When an In atom (bonded to 5 O; to 6 O without the defect; 2.20 Å from the defect) at an O vacancy (charge +2; the missing O was bonded to 3 In and 1 Zn; nearest metals In at 2.2 Å, In at 2.3 Å, Zn at 2.7 Å, In at 2.7 Å and In at 3.4 Å) in amorphous In-Zn oxide (In:Zn = 5:1) is calculated with LAK on r2SCAN geometries (remark: such values missed their lab check, which had only other elements; a learned potential made the glass), the ¹¹⁵In NMR quadrupolar coupling parameter C_Q is -193 MHz.
We ran LAK on r2SCAN geometries on an In atom (bonded to 5 O; 3.04 Å from the defect) at interstitial H (charge -1; as H on metal; nearest metals In at 1.7 Å, Ga at 2.6 Å, In at 2.8 Å, In at 3.0 Å and In at 3.4 Å) in amorphous oxide of In and Ga in the atomic ratio 2:1 (remark: such values missed their lab check, which had only other elements; a learned potential made the glass; usually not the lowest form at this charge; includes a lasting rearrangement of the glass) and found that its ¹¹⁵In NMR quadrupolar coupling parameter C_Q is -221 MHz.